Computed values

vdW-DF gives a neutral native strontium interstitial (Sr_{i}) in strontium platinum nickel germanide Sr2Pt4NiGe3 (P-4m2) (30-atom host supercell) a D(E) averaged from about 0.4 eV below to about 0.4 eV above E_F of 0.498 states/eV per atom.